DFT results

[r²SCAN] LaNi₆Si₄ (lanthanum nickel silicide) [P6̄m2, No. 187]: formation energy per atom = -0.61 eV/atom
[r²SCAN] Sc3TlB [Pm-3m]: formation energy per atom = -0.44 eV/atom
[r2SCAN+rVV10] Sc₁₀Tl₃Sb₃ (scandium thallium antimonide) [P6̄2m, No. 189]: formation energy per atom = -0.71 eV/atom
[r²SCAN] LaCu₃Cr₄O₁₂ (lanthanum copper chromium oxide) [Im3̄, No. 204]: formation energy per atom = -2.02 eV/atom
[r2SCANh] Sc₁₈Mo₂PoO₃₆ [P3̄, No. 147]: formation energy per atom = -3.42 eV/atom
[r²SCAN] Pr₄Pt₃Te (praseodymium platinum telluride) [Cmcm, No. 63]: formation energy per atom = -1.30 eV/atom
[r²SCAN] ordered Hg₀.₅Cd₀.₅Te [P4̄m2, No. 115]: formation energy per atom = -0.38 eV/atom
[r²SCAN] K₂CuVSe₄ (potassium copper vanadium selenide) [Fddd, No. 70]: formation energy per atom = -1.06 eV/atom
[r²SCAN] ordered MgTe₀.₇₅S₀.₂₅ [Pmm2, No. 25]: formation energy per atom = -1.18 eV/atom
[r²SCAN] LiCaAu5 [I-4m2]: formation energy per atom = -0.54 eV/atom
[r²SCAN] OsAl₁₅C₈ (osmium aluminum carbide) [P3m1, No. 156]: formation energy per atom = 0.08 eV/atom
[r²SCAN] BaCaTi2O6 [Amm2]: formation energy per atom = -3.41 eV/atom
[r2SCAN+rVV10] Cs₂Li₂HfSe₄ (cesium lithium hafnium selenide) [C222, No. 21]: formation energy per atom = -1.54 eV/atom
[r2SCAN+rVV10] Zr2CoCuGe2 [P3m1]: formation energy per atom = -0.67 eV/atom
[r2SCAN+rVV10] FeAsSe [P2₁/c, No. 14]: formation energy per atom = -0.24 eV/atom
[r2SCANh] BiIn₂₆N₂₇ (bismuth indium nitride) [F4̄3m, No. 216]: formation energy per atom = -0.04 eV/atom
[r²SCAN] Pr7Ni8AlBi8 [F-43m]: formation energy per atom = -0.62 eV/atom
[r²SCAN] LaCuTeS [P2₁/c, No. 14]: formation energy per atom = -1.51 eV/atom
[r²SCAN] Hf₅TiN₆ (hafnium titanium nitride) [P3̄m1, No. 164]: formation energy per atom = -1.82 eV/atom
[r2SCAN+U+rVV10] Ba2NiWO6 [Fm-3m]: formation energy per atom = -2.65 eV/atom
[r2SCAN+rVV10] intermetallic LiMgGa₂ [F4̄3m, No. 216]: formation energy per atom = -0.10 eV/atom
[r²SCAN] NaMg(SO4)F [C2/c]: formation energy per atom = -2.40 eV/atom
[GGA-PBEsol] FeB2 [Pnma]: formation energy per atom = -0.39 eV/atom
[r2SCAN+rVV10] Pb₂Sn₂P₃ (lead tin phosphide) [R3̄m, No. 166]: formation energy per atom = -0.02 eV/atom
[r2SCAN+rVV10] Ca₂SeCl₂ [P3̄m1, No. 164]: formation energy per atom = -2.60 eV/atom
[DFT-LDA] intermetallic Y₄PtCu₃ [Pmm2, No. 25]: formation energy per atom = -0.52 eV/atom
[r²SCAN] intermetallic RhPtBe₂ [Fm3̄m, No. 225]: formation energy per atom = -0.80 eV/atom
[r2SCAN+rVV10] Sc5Te4 [I4/m]: formation energy per atom = -1.16 eV/atom
[r²SCAN] Rh₂CdSi (rhodium cadmium silicide) [P4/mmm, No. 123]: formation energy per atom = -0.64 eV/atom
[r²SCAN] HgCd5O6 [C2/m]: formation energy per atom = -1.08 eV/atom
[r2SCAN+rVV10] intermetallic Ba₃Zn₂In₃ [Cmcm, No. 63]: formation energy per atom = -0.45 eV/atom
[r²SCAN] Fe2Co3Si [P-3m1]: formation energy per atom = -0.34 eV/atom